Computed values

According to rev-vdW-DF2, the reaction Ru(CH2CHCHCH2)(PhEt)* + O* → Ru(PhEt)* + CH2CHCHCH2O* on Ru(0001) precovered with 5.0 O per nm² (1.59 nm² cell, PhEt: ethylbenzene) (remark: this method missed its lab check on clean surfaces' barriers; the barrier may be far too high, as the path may not begin at the reactant's lowest pose; the clean surface was searched harder than the layer; only an estimate, as no saddle converged; the clean surface's cell may differ in width; the clean surface's value is doubtful; it binds differently on the clean surface) has a transition-state energy relative to that on the clean surface, both referenced to the gas phase of 1.34 eV.